Simulation summary

DFT-r2SCAN predicts that an O atom (bonded to 1 In and 3 Zn; 3.01 Å from the defect) at an O vacancy holding two H (charge +2; as one H on metal and a hydroxyl; the missing O was bonded to 3 In and 1 Ga; nearest metals In at 2.1 Å, In at 2.2 Å, Ga at 2.3 Å, In at 2.4 Å and Ga at 3.4 Å) in amorphous InGaZnO$_4$ (a-InGaZnO$_4$) (remark: such values missed their lab check; a learned potential made the glass) has a ¹⁷O quadrupolar coupling constant C_Q of 1.05 MHz and a η (EFG) of 0.20.
DFT-r2SCAN predicts that an O atom (bonded to 2 In and 1 Ga; 2.92 Å from the defect) at an O vacancy holding one H (charge +1; as H on metal; the missing O was bonded to 3 In; nearest metals In at 1.8 Å, In at 2.2 Å, In at 2.3 Å, In at 3.2 Å and In at 3.6 Å) in amorphous InGaZnO_x (In/Ga/Zn molar ratio 10/1/1) (remark: such values missed their lab check; a learned potential made the glass) has a ¹⁷O quadrupolar coupling constant C_Q of 5.02 MHz and a η (EFG) of 0.59.
HSE06 on r²SCAN geometries gives an O atom (bonded to 1 In, 1 Ga and 1 Zn; 3.00 Å from the defect) at an O vacancy (charge 0; the missing O was bonded to 2 In and 1 Ga; nearest metals Ga at 1.6 Å, In at 1.7 Å, In at 2.2 Å, Zn at 2.7 Å and Ga at 2.7 Å) in amorphous In-Ga-Zn oxide (In:Ga:Zn = 1:3:2) (remark: such values missed their lab check; a learned potential made the glass) a ¹⁷O quadrupolar coupling constant C_Q of 3.68 MHz.
LAK on r²SCAN geometries gives an O atom (bonded to 1 Ga and 2 Zn; 3.32 Å from the defect) at an O vacancy (charge 0; the missing O was bonded to 2 In and 2 Zn; nearest metals Zn at 1.7 Å, In at 1.7 Å, In at 2.3 Å, Zn at 3.0 Å and Ga at 3.5 Å) in amorphous InGaZnO_x (In/Ga/Zn molar ratio 1/1/2) (remark: such values missed their lab check; a learned potential made the glass; the structure isn't a minimum in HSE06) a ¹⁷O quadrupolar coupling constant C_Q of 2.81 MHz.